DFT results

Task: estimate the HSE06 + spin-orbit coupling (our DFT code) result for an atom of tin inserted among 2 Ti and 6 Si neighbours in a void of the amorphous Ti<sub>0.33</sub>Si<sub>0.67</sub> contact film on Si (sample no. 3, site no. 2).
Answer: E<sub>seg</sub> relative to the bulk 0.668 eV and electron injection barrier shift -0.117 eV

Q: What does PET-MAD (a learned potential, unrelaxed) give for In for Si in plane 2 (site 3, with 2 Ni, 2 Ge and 2 Si as neighbours) at a contact of amorphous Ni0.50(Si,Ge)0.50 on Si0.5Ge0.5, sample 3?
A: The E<sub>seg</sub> relative to the bulk is 0.603 eV.

Task: estimate the PET-MAD (a learned potential) result for an elementary Ge diffusion step along Si⁰→Si²⁺→O at the rough interface of SiO<sub>2</sub> with (001)-oriented silicon (entry 26, 2.38 Å Si–Si bond, 142° Si–O–Si angle).
Answer: energy difference for the hop (final minus initial) -1.59 eV and energy barrier for the hop 0.268 eV

Q: What does r²SCAN (VASP, on a learned potential's structure) give for the carbon jump from O-site NH via Si⁴⁺ to O, around site 4 (Si-O-Si bond angles 126° and 162°) in model A of the Si(001)/SiO<sub>2</sub> interface strained by +4.8%?
A: The energy difference for the hop (final minus initial) is 1.93 eV and the energy barrier for the hop is 3.37 eV.

Q: What does kinetic Monte Carlo on the mean of r²SCAN and BEEF-vdW give for oxygen on Zr(0001), after 3 L of O2 at 600 K?
A: The coverage of adsorbed oxygen is 0.21 ML.

Q: What does BEEF-vdW (Quantum ESPRESSO, free layers: 2, k points: 12, layers: 4) give for O<sub>2</sub> on the bare Ru(0001) surface strained by +2%?
A: The ΔE‡(O<sub>2</sub> dissociation) is 0.00 eV, the dissociative ΔE<sub>ads</sub> of O<sub>2</sub> is -5.42 eV and the electron work function prior to the arrival of O<sub>2</sub> is 5.12 eV.

Q: What does PET-MAD (a learned potential) give for O adsorbed on monolayer Al on Zn/Pt(111) under -0.5% strain?
A: The adsorption energy of atomic oxygen at 1/4 monolayer coverage is -5.33 eV, the differential O chemisorption energy (1/4 → 1/2 ML) is -5.66 eV, the O adsorption energy (θ = 1/2 → 1 ML) is -6.04 eV and the ν<sub>⊥</sub>(O) at 1/4 ML is 422 cm^-1.

Q: What does PET-MAD (a learned potential) give for Ge migration along the O–Mg–O path (Mg substituting for Si⁴⁺) at the Si(111)/SiO<sub>2</sub> interface (model A, around site 8, Si–O–Si angles of 131° and 117°)?
A: The ΔE<sub>f</sub> referenced to the same atom in the Si crystal is -0.43 eV and the energy barrier for the hop is 0.471 eV.

Task: estimate the r²SCAN (VASP, relaxed) result for the Ga-for-Si substitution in layer 2 of a-Ti<sub>0.33</sub>(Si,Ge)0.67/Si<sub>0.5</sub>Ge<sub>0.5</sub> interface sample 4 (site 1, NN: 1 Ge + 3 Si).
Answer: E<sub>seg</sub> relative to the bulk -0.73 eV, electron injection barrier shift 0.259 eV and added volume ΔV from the dopant 1.94 Å³

Q: What does a tunnelling model on HSE06 + spin-orbit coupling give for substitutional B on Si site 7 (4 Ti, 2 Ge and 2 Si neighbors) in the amorphous Ti<sub>0.33</sub>(Si,Ge)0.67 contact layer on Si<sub>0.5</sub>Ge<sub>0.5</sub> (sample 4)?
A: The log10(contact resistivity in ohm-cm²) is -8.66.

Task: estimate the PET-MAD (a learned potential) result for a Σ19(331) grain boundary in Cu with S in hole 1, in a 3-fold cell.
Answer: grain boundary segregation energy per defect -0.785 eV, grain boundary energy per unit area 0.615 J/m² and excess free volume 0.639 Å

Task: estimate the MP2 (PySCF) result for CF2 leaving (H3C)(H3SiO)2Si-CF3.
Answer: energy barrier 1.516 eV and ΔE<sub>rxn</sub> 0.685 eV

Task: estimate the PET-MAD (a learned potential) result for Si hopping along Ge(for Si³⁺)-O-Si⁴⁺ at a Si(110)/SiO2 interface, model D (across 7: Si-O-Si 127°) at -3.0% strain.
Answer: energy difference for the hop (final minus initial) 0.873 eV and energy barrier for the hop 1.22 eV

Task: estimate the PET-MAD (a learned potential, unrelaxed) result for interface sample 1 of amorphous Ti<sub>0.62</sub>(Si,Ge)0.38 on Si<sub>0.5</sub>Ge<sub>0.5</sub> with the Si atom at site 4 in layer 1 (2 Ti and 3 Ge neighbours) replaced by Sb.
Answer: E<sub>seg</sub> relative to the bulk -1.17 eV

Task: estimate the B3LYP-D4 (Psi4, basis: jun-cc-pV(Q+d)Z) result for HF<sub>2</sub>Si–OSiF<sub>3</sub> + 2 HF.
Answer: energy barrier 0.367 eV and ΔE<sub>rxn</sub> -0.137 eV

Task: estimate the a tunnelling model on HSE06 + spin-orbit coupling result for substitutional Ga on Si site 1 of plane 2, with 4 Si nearest neighbors, in sample 2 of an amorphous Ti<sub>0.33</sub>Si<sub>0.67</sub> contact to Si.
Answer: log10(contact resistivity in ohm-cm²) -8.94

Q: What does the mean of r²SCAN and BEEF-vdW give for O on Sc(0001) under -2% strain?
A: The adsorption energy of atomic oxygen at 1/4 monolayer coverage is -6.39 eV, the differential O chemisorption energy (1/4 → 1/2 ML) is -6.39 eV, the O adsorption energy (θ = 1/2 → 1 ML) is -6.41 eV, the Δφ(θ = 1/4 ML) is 0.04 eV, the ν<sub>⊥</sub>(O) at 1/4 ML is 312 cm^-1 and the energy of interchanging the first and second layers of the O-covered surface is 0.00 eV per atom.

Q: What does PET-MAD (a learned potential, unrelaxed) give for S for Si in the film (site 1, with 2 Ti and 4 Si as neighbours) at a contact of amorphous Ti0.50Si0.50 on Si, wide sample 4?
A: The E<sub>seg</sub> relative to the bulk is -1.57 eV.

Task: estimate the PET-MAD (a learned potential) result for oxygen on W(110), after 1 L of O2 at 350 K.
Answer: ΔE<sub>ads</sub> for the last O atoms to adsorb -4.90 eV and mean adsorption energy of oxygen -4.86 eV

Task: estimate the r²SCAN (our DFT code, on a learned potential's structure) result for the co-doped Mo Σ13(320) GB (S_Mo at the open site, O_Mo at the tight site).
Answer: specific resistance 1.120 fΩ m²

Q: What does r²SCAN (VASP, relaxed) give for the Sb-for-Si substitution in layer 2 of a-Zr<sub>0.50</sub>Si<sub>0.50</sub>/Si interface sample 2 (site 2, NN: 1 Zr + 4 Si)?
A: The E<sub>seg</sub> relative to the bulk is -1.04 eV, the electron injection barrier shift is -0.227 eV and the added volume ΔV from the dopant is 7.91 Å³.

Q: What does PET-MAD (a learned potential) give for a Σ3(112) grain boundary in Ir with O at interstitial site 1 and H at interstitial site 3?
A: The grain boundary segregation energy per defect is -0.893 eV and the excess free volume is 0.822 Å.

Task: estimate the kinetic Monte Carlo on r²SCAN (VASP) result for chemisorbed O on 1 ML Pd/Ru(0001) after dosing 1 L of O<sub>2</sub> at 450 K.
Answer: coverage of adsorbed oxygen 0.00 ML

Task: estimate the DFT-HSE06 result for the O–Si(IV)–O migration pathway of sodium at the interface between Si(001) and SiO<sub>2</sub> for charge state +1 (structure B strained by -1.5%, around site 15, Si–O–Si bridges of 143° and 135°).
Answer: E<sub>f</sub> (relative to the atom in c-Si and the same-charge host) -3.37 eV, energy difference for the hop (final minus initial) -1.11 eV and energy barrier for the hop 0.0411 eV

Q: What does PET-MAD (a learned potential) give for Cu Σ3(111) GB + V_Cu (loose site) + V_Cu (tight site) in a 3× cell?
A: The grain boundary segregation energy per defect is -0.0462 eV and the excess free volume is 0.968 Å.

Q: What does LDA (VASP, on a learned potential's structure) give for the Σ3(111) GB in Mo with a vacancy at its large-volume site?
A: The grain boundary segregation energy per defect is -2.85 eV.

Task: estimate the DFT-r2SCAN result for a Σ11(113) iridium grain boundary with hydrogen segregated to interstices 1 and 2.
Answer: grain boundary segregation energy per defect -0.403 eV, grain boundary energy per unit area -0.454 J/m² and excess free volume 0.532 Å

Q: What does HSE06 (VASP, on a learned potential's structure) give for the Si⁰ → Si²⁺ → O hop of S in Si(001)/SiO<sub>2</sub> interface model B (entry 21, d_Si-Si = 2.35 Å, θ_Si-O-Si = 142°, strain ε = -1.5%)?
A: The energy difference for the hop (final minus initial) is 2.85 eV and the energy barrier for the hop is 3.91 eV.

Task: estimate the DFT-r2SCAN result for substitutional In on Si site 4 of plane 3, with 4 Si nearest neighbors, in sample 3 of an amorphous Ti<sub>0.50</sub>Si<sub>0.50</sub> contact to Si.
Answer: added volume ΔV from the dopant 10.5 Å³, residual energy E<sub>res</sub> after removing the dopant 0.0024 eV and magnitude of the residual volume change after removing the dopant 0.17 Å³

Task: estimate the BEEF-vdW (Quantum ESPRESSO) result for O on V(110) under -4.9% strain.
Answer: adsorption energy of atomic oxygen at 1/4 monolayer coverage -4.83 eV, differential O chemisorption energy (1/4 → 1/2 ML) -3.80 eV and O adsorption energy (θ = 1/2 → 1 ML) -2.73 eV

Q: What does LDA (Quantum ESPRESSO, on a learned potential's structure) give for a Σ11(113) CSL boundary in Rh decorated with B in interstice 1 and H in interstice 2?
A: The grain boundary segregation energy per defect is -0.47 eV and the grain boundary energy per unit area is -0.711 J/m².

Task: estimate the LDA (Quantum ESPRESSO, on a learned potential's structure) result for a Σ3 twist (110) grain boundary in Mo with O in hole 1.
Answer: grain boundary segregation energy per defect -1.43 eV and grain boundary energy per unit area -0.393 J/m²